Calculated properties

formula & space group & theory & Poisson's ratio (Hill) & polycrystalline longitudinal sound velocity [km s⁻¹] & aggregate shear-wave velocity V$_{S}$ [km s⁻¹] & Debye temperature (elastic) [K] \\
\hline
AgIr$_{2}$Rh & Pmm2 & PBEsol & 0.294 & 5.017 & 2.710 & 369.5 \\
CdGa$_{4}$MgO$_{8}$ & F$\bar{4}$3m & PBEsol & 0.334 & 6.646 & 3.320 & 499.2 \\
Al$_{3}$Ru & Pm$\bar{3}$n & PBEsol & 0.252 & 7.215 & 4.156 & 564.6 \\
AsBaO$_{6}$SrY & F$\bar{4}$3m & PBEsol & 0.275 & 6.545 & 3.646 & 511.0 \\